With PET-OMat-S+D3(BJ) (machine-learned potential), we obtain for PbSnAs2 [R3m, No. 160] an elastic constant C11 of 55.99 GPa, an elastic constant C12 of 19.98 GPa, an elastic constant C13 of 14.53 GPa, an elastic constant C33 of 35.22 GPa and an elastic constant C44 of -10.92 GPa.
With SevenNet-l3i5 (machine-learned potential), we obtain for Fe2Pd3Ag3 [P4mm, No. 99] (remark: without LO-TO splitting) a highest optical phonon frequency at Γ of 205 cm^-1.